First-principles data

With DFT (PBE), we obtain for a two-dimensional crystal of Mo$_3$Se$_5$S a mean nearest-neighbour (NN) spacing of 2.484 Å, a geometric thickness (center to center of the outermost atoms) of 3.393 Å, a unit-cell edge length a of 5.709 Å, a mean nearest-neighbour (NN) distance of sulfur for a coordination number of 3 of 2.409 Å and a mean nearest-neighbour (NN) distance of selenium for a coordination number of 3 of 2.544 Å.